| Compound | Symmetry | Case | Method | Remark | Result |
|---|---|---|---|---|---|
| N atom transfer from adsorbed CCN to the Si-terminated NbSi₂(101̄2) surface, leaving C2* | - | - | harmonic transition-state theory on r2SCAN+rVV10//rev-vdW-DF2 | the same calculation in rev-vdW-DF2 missed its lab check on barriers; the surface itself rearranges | log10 of the forward rate constant in s⁻¹ (200 °C) 1.2; log10 of the forward rate constant in s⁻¹ (300 °C) 3.4; log10 of the forward rate constant in s⁻¹ (400 °C) 4.9; log10 of the backward rate constant in s⁻¹ (300 °C, per site at unit coverages) 1.5 |
| Y3Ni6Al2 | Im-3m | r2SCAN structure | r2SCAN + spin-orbit coupling | - | mean Fermi velocity 2.70 ×10⁵ m/s |
| gas-phase dissociative electron attachment e⁻ + ZnCl(NEt2) → ZnCl + NEt2⁻ | - | - | PBE0-D3(BJ)//ωB97X-D3(BJ) | not checked against measurements | thermochemical threshold energy at 0 K 2.23 eV |
| 3C-SiC | F4̄3m | Ni_{Si}, -1 charge state with 3 unpaired e⁻ | DFT-r2SCAN | - | displacement of Ni from the lattice site 0.00 Å |
| pristine AlN(101̄0) after adsorption of 9.7 HF/nm² | - | 0.93 nm² supercell | r2SCAN+rVV10 | a rebuilt layer, which a real surface needn't reach | mean Bader charge before the modification (lifted surface Al bonded to 4 F of the added atoms) 2.43 e; mean Bader charge after the modification (lifted surface Al bonded to 4 F of the added atoms) 2.62 e |
| α-GeTe | R3m | S on Te's site | DD-RSH-CAM | this method missed its lab check | only stable charge 0.00 e |
| GaN (wurtzite), Mg content 8.33% and Hf content 8.33% of cation sites | - | (0001) film, +2% biaxial strain, one Ga₄₀Mg₄Hf₄N₄₈ SQS, single-domain | DFT (LDA) | not checked against measurements | piezoelectric constant e33 1.63 C/m²; piezoelectric constant e31 -0.36 C/m²; piezoelectric constant e15 -0.21 C/m²; piezoelectric constant e31,f of a clamped film -0.94 C/m² |
| gas-phase fragmentation of SeF₅⁺ to F⁺ and neutral SeF₄ | - | - | ωB97M-V//ωB97X-D3(BJ) | not checked against measurements | dissociation energy at 0 K 7.81 eV |
| CH₃OH(ads) → CH₂OH(ads) + H(ads) on the Ir(111) surface | - | - | harmonic transition-state theory on RPBE//rev-vdW-DF2 | - | log10 of the forward rate constant in s⁻¹ (200 °C) 6.5; log10 of the forward rate constant in s⁻¹ (300 °C) 7.7; log10 of the forward rate constant in s⁻¹ (400 °C) 8.5; log10 of the backward rate constant in s⁻¹ (300 °C, per site at unit coverages) 7.5; log10 of the reaction probability per collision from the gas (300 °C) -8.8 |
| bare monoclinic HfO2(-111) | - | recoil ejection of Hf from the surface, kick along the outward normal to the Hf atom, which has 6 Hf-O bonds to the surface and lies 0.91 Å below the highest atom, 1.31 nm² cell at 0 K, one trajectory after a recoil of 17.38 eV | r2SCAN molecular dynamics | - | greatest force pulling the Hf back 6.51 eV/Å; rise of the Hf at the greatest force 1.02 Å; angle of its flight from the normal (as the HfO2 comes clear) 17 degrees; kinetic energy of its lateral motion (as the HfO2 comes clear) 0.08 eV; kinetic energy of its rotation and vibration (as the HfO2 comes clear) 0.65 eV; kinetic energy of the slab (as the HfO2 comes clear) 2.04 eV |
| SiH3N(CH3)2 adsorbed on Co/Si-terminated CoSi(100) precovered with 1.3 iPr-amd per nm² | - | 1.56 nm² cell, iPr-amd: N,N'-diisopropylacetamidinate | optB88-vdW//rev-vdW-DF2 | the same calculation in rev-vdW-DF2 missed its lab check on clean surfaces; it may split as it lands; an adsorbed state may be short-lived; the clean surface's cell may differ in width | change in adsorption energy from the clean surface (positive if weaker) 0.77 eV |
| tetragonal Al₂Cu | I4/mcm | aluminum atoms randomly occupying copper lattice sites, concentration 9% on the copper sublattice, 2.9 per 100 sites overall | DFT-PBEsol | - | root-mean-square displacement of the atoms from their lattice sites 0.06 Å; largest principal strain against the perfect crystal at equal volume (in any cell, uncertain by up to 2 points) 0.6 % |
| a-InGaZnO (In:Ga:Zn = 2:1:2) | - | In atom (neighbours O at 2.04, 2.07, 2.09, 2.13 and 2.39 Å; nearest metal Zn at 3.04 Å; 4.72 Å from the defect) at an O vacancy (charge +1; the missing O was bonded to 1 In and 2 Ga; nearest metals Ga at 1.6 Å, Ga at 2.0 Å, In at 2.5 Å, Zn at 3.4 Å and Zn at 3.5 Å) | HSE06 on r2SCAN geometries | not checked against measurements; a learned potential made the glass; the structure isn't a minimum in HSE06; it may ionize in a larger cell; this method's Ga and In couplings were 30 to 70% too small in two measured radicals; the isotropic part lacks core polarization; this form is never the stable one in HSE06 | isotropic ¹¹⁵In hyperfine coupling 36.5 MHz; principal ¹¹⁵In hyperfine value (smallest in size) 35.5 MHz; principal ¹¹⁵In hyperfine value (middle in size) 35.8 MHz; principal ¹¹⁵In hyperfine value (largest in size) 38.2 MHz |
| a-InGaZnO (In:Ga:Zn = 5:1:6) | - | O atom (neighbours Ga at 1.84 Å (which has 4 O), Zn at 1.93 Å (4 O), In at 2.10 Å (3 O); 3.16 Å from the defect) at an O vacancy holding two H (charge +1; as one H on metal and a hydroxyl; the missing O was bonded to 2 In and 1 Ga; nearest metals Ga at 1.9 Å, In at 2.4 Å, In at 2.5 Å, Zn at 3.2 Å and Zn at 3.7 Å) | DFT-r2SCAN | not checked against measurements; a learned potential made the glass; this form is never the stable one in HSE06 | isotropic ¹⁷O hyperfine coupling -76.0 MHz; principal ¹⁷O hyperfine value (smallest in size) -67.0 MHz; principal ¹⁷O hyperfine value (middle in size) -67.0 MHz; principal ¹⁷O hyperfine value (largest in size) -95.0 MHz |
| an interstitial O2 molecule in amorphous In-Ga-Zn oxide (In:Ga:Zn = 5:1:3) | - | - | DFT-r2SCAN | a learned potential made the glass; not checked against measurements, and a related check on crystals missed; the sites that gave a value needn't be typical | standard deviation over sites beside voids of the effective correlation energy U 0.22 eV |
| OH-terminated amorphous SiO₂ (4.1 OH nm⁻²) | - | (2,4-dimethylpentadienyl)(ethylcyclopentadienyl)ruthenium adsorbed on a full inhibitor layer of butylphosphonic acid (bound by BuPO3H2 + OH* → PC4H10O3* + H2O; 3.4 per nm²), less one molecule per cell,, surface cell area 1.45 nm² | HSE06-D3(BJ)//r2SCAN+rVV10 | not checked against measurements; one patch of a glass that a learned potential made; the slab has a lower form | molecular adsorption energy (negative if bound) -0.99 eV |
| amorphous In-Ga-Zn oxide (In:Ga:Zn = 3:1:1) | - | O atom (neighbours Zn at 1.99 Å (which has 4 O), Zn at 2.08 Å (5 O), In at 2.17 Å (5 O), Zn at 2.22 Å (4 O); H at 1.99 Å; 1.99 Å from the defect) with the most spin in its sphere at interstitial H (charge 0; as H on metal; nearest metals In at 1.9 Å, Ga at 2.0 Å, Zn at 2.4 Å, In at 3.5 Å and Zn at 3.6 Å) | DFT-r2SCAN | a learned potential made the glass; the structure isn't a minimum in HSE06; this form is never the stable one in HSE06 | net s spin on the atom (in its PAW sphere) 0.008 electrons; net p spin on the atom (in its PAW sphere) 0.307 electrons |
| a-InGaZnO (In:Ga:Zn = 4:1:1) | - | O atom (bonded to 4 In at 2.11 to 2.31 Å), undefected host, quenched structure no. 2 | DFT-r2SCAN | such values missed their lab check; a learned potential made the glass | quadrupole coupling C_Q of ¹⁷O -2.31 MHz; field-gradient asymmetry η 0.75 |
| gas-phase dissociative ionization e⁻ + AuMe2(PMe3) → AuMe(PMe3)⁺ + CH3 + 2 e⁻ | - | - | PBE0-D3(BJ)//ωB97X-D3(BJ) | not checked against measurements | thermochemical threshold energy at 0 K 7.87 eV |
| Si(100)-(2×1), with one H on each dimer atom | - | reaction Si-H* + Mo(NMe2)4 → Si-Mo(NMe2)3* + HNMe2 (Mo(NMe2)4 = tetrakis(dimethylamido)molybdenum), 1.18 nm² cell, gas at 10 Pa | transition-state theory on HSE06-D3(BJ)//r2SCAN+rVV10 | r2SCAN+rVV10 missed its lab check on sticking probabilities; a higher saddle may lie on the way; an electron probably moves on adsorption | log10 of the net rate per site in s⁻¹, ignoring competing reactions (150 °C) 0.3; log10 of the net rate per site in s⁻¹, ignoring competing reactions (250 °C) 0.0; log10 of the net rate per site in s⁻¹, ignoring competing reactions (350 °C) -0.1; log10 of the net rate per site in s⁻¹, ignoring competing reactions (450 °C) -0.2 |
| a free-standing (001) film of 3 cation layers cut from polar orthorhombic (Pca21) ZrO2 | - | polar axis c, with 1 × (F⁻ added on the positive face and O replaced by F on the negative face) per 27 Å² cell | r2SCAN+rVV10 | not checked against measurements; the k-mesh can miss a band edge | ionisation energy (polarization's positive face) 5.97 eV; ionisation energy (polarization's negative face) 7.35 eV; electron affinity (polarization's positive face) 2.58 eV; electron affinity (polarization's negative face) 3.95 eV; calculated band gap (counting any surface states) 3.4 eV |
| unsaturated bond on a Si atom bonded to three C atoms, close to the interface of SiO₂ on 4H-SiC(11̄00) | - | 0.4 Å into the 4H-SiC from interface 2, Fermi level at the VBM of 4H-SiC, against H2 molecules | HISS | one site in one model; not checked against measurements | formation energy from the H-passivated site (charge +1) -1.15 eV; formation energy from the H-passivated site (charge -1) 4.98 eV |
| amorphous HfF₄ | - | reaction HfCl4* → Hf vacancy + HfCl4(g) at a top Hf atom (originally bonded to 6 F), 1.39 nm² supercell | rev-vdW-DF2//r2SCAN+rVV10 | not checked against measurements; a state may be metastable; one site of one small amorphous model | desorption energy of the etch product 1.45 eV |
| clean ruthenium (0001) versus OH-terminated amorphous SiO₂ (4.1 OH/nm²) | - | initial uptake of RuO4 after the inhibitor butylamine (100 Pa; a layer with a one-molecule gap in each cell wherever it stays), precursor supplied at 10 Pa | transition-state theory on r2SCAN+rVV10 (no better than guessing on published processes) | this method missed its lab check on sticking probabilities; first steps on ideal surfaces, not a film's selectivity; one patch of a glass that a learned potential made; the limits are for a further step that takes 1 s or no time; the slab has a lower form; this approach missed its lab check on selectivity; uptake on Ru(0001) may be too high | lower limit of log10 of the uptake rate on Ru(0001) over that on SiO2 (150 °C) 11.3; lower limit of log10 of the uptake rate on Ru(0001) over that on SiO2 (250 °C) 10.0; lower limit of log10 of the uptake rate on Ru(0001) over that on SiO2 (350 °C) 9.1; upper limit of log10 of the uptake rate on Ru(0001) over that on SiO2 (150 °C) 23.4; upper limit of log10 of the uptake rate on Ru(0001) over that on SiO2 (250 °C) 22.0; upper limit of log10 of the uptake rate on Ru(0001) over that on SiO2 (350 °C) 21.1 |
| gas-phase silylation Rh(acac)(cod) + Si2H6 → Rh(SiH3)(cod) + SiH3OC(CH3)(CHC(CH3)(O)) | - | acac: acetylacetonate, cod: 1,5-cyclooctadiene | ωB97X-D3(BJ) | - | Rh-Si distance (new bond in the first product) 2.33 Å; Rh-Si Mayer bond order (new bond in the first product) 0.93; Hirshfeld charge on the Rh in the first product 0.24 e |
| beta-Ga₂O₃ | C2/m | N_{O}, O site with Ga coordination number 3 and average bond distance 1.87 Å, supercell moment 1 μB for charge +2, 0 μB for charge +1, metastable atomic arrangement for charge +2 | DD-r2SCAN | from an extrapolated curve; such values missed their lab check | relaxation energy (charge +2, from the geometry of charge +1) 1.28 eV; Huang Rhys factor (charge +2, from the geometry of charge +1) 36 |
| SiH₃SiH₂SiH₂* dissociation to SiH₃SiH₂* + SiH₂* on Si-terminated TiSi₂ (C54) (111) | - | - | r2SCAN+rVV10//rev-vdW-DF2 | the same calculation in rev-vdW-DF2 missed its lab check | activation barrier from the adsorbed reactant 0.62 eV |
| amorphous Al₂O₃ with a surface OH density of 7.2 nm⁻² | - | surface O atom (bonded to H and 2 Al; donating an H bond to O; 2.5 Å below the adsorbate-free surface's top heavy atom) beside intact adsorbed Hf(OMe)4, coverage 0.90 × 10¹⁴ cm⁻² | r2SCAN+rVV10 | one small patch, and a learned potential made the glass; the surface is metastable, as it has a lower form; partly dissociated, with a bond stretched by over 18%; a bond of the surface opens | bond length O-H 1.00 Å; shortest bond length O-Al 1.78 Å; longest bond length O-Al 1.82 Å; hydrogen-bond length from H to its acceptor (donated to O) 1.70 Å |
| a-InGaZnO (In:Ga:Zn = 2:1:3) | - | O atom (bonded to 2 In and 1 Zn; 3.01 Å from the defect) at an O vacancy holding one H (charge -1; as H on metal; the missing O was bonded to 2 In and 1 Zn; nearest metals Zn at 1.8 Å, In at 2.1 Å, In at 2.3 Å, In at 3.3 Å and In at 3.4 Å) | DFT-r2SCAN | such values missed their lab check; a learned potential made the glass; metals trap two of the electrons, and in HSE06 such forms are almost never as stable as charge +1; includes a lasting rearrangement of the glass | quadrupole coupling C_Q of ¹⁷O 4.82 MHz; field-gradient asymmetry η 0.11 |
| S + K system (two neutral atoms in free space) | - | lowest-energy state found, separate α and β spatial orbitals | scalar-relativistic r2SCAN | - | net number of unpaired spins (0.45 Å apart) 1; net number of unpaired spins (0.5 Å apart) 1; net number of unpaired spins (0.6 Å apart) 1; net number of unpaired spins (0.7 Å apart) 3; net number of unpaired spins (0.8 Å apart) 3; net number of unpaired spins (0.9 Å apart) 1 |
| cell of 16 MgO formula units in the NaCl structure with 3 Be substituting for Mg | - | stress-free monoclinic Cm phase, most stable ordering found, pseudocubic frame with a ≤ b ≤ c | PBEsol on r2SCAN+rVV10 geometries | not checked against measurements | mean Born effective charge of O along a -1.94 e; mean Born effective charge of O along b -1.94 e; mean Born effective charge of O along c -1.94 e |
| the reaction MoO2I* → MoOI* + O* on Si-terminated Mo3Si(110) | - | - | harmonic transition-state theory on optB88-vdW//rev-vdW-DF2 | the same calculation in rev-vdW-DF2 missed its lab check on barriers | log10 of the forward rate constant in s⁻¹ (200 °C) 4.7; log10 of the forward rate constant in s⁻¹ (300 °C) 6.1; log10 of the forward rate constant in s⁻¹ (400 °C) 7.2; log10 of the backward rate constant in s⁻¹ (300 °C, per site at unit coverages) 7.8 |